First-principles data

Crystal & Case & Method & Result \\
\hline
INT2 for Hf–O bond cleavage in Hf(OH)F2-OHf(OH)3 (HfO2 cluster model) by aqueous HF2⁻ & 3 further explicit waters, etchant at 1 mol/L, a path on which the metal first binds the new group; at this point: with the bond whole and a new group other than water on the metal & B3LYP-D4/C-PCM & Hf-O distance (bond to the leaving group) 2.192 Å \\
transition state for the gas-phase ligand-exchange reaction HfH(CH3O)3 + AlH3 → HfH2(CH3O)2 + AlH2(CH3O) & singlet path & ωB97X-D3(BJ) & Hf-O distance (breaking bond) 1.97 Å; Hf-O Mayer bond order (breaking bond) 0.84; Al-H distance (breaking bond) 2.07 Å; Al-H Mayer bond order (breaking bond) 0.22; Hf-H distance (forming bond) 1.90 Å; Hf-H Mayer bond order (forming bond) 0.75 \\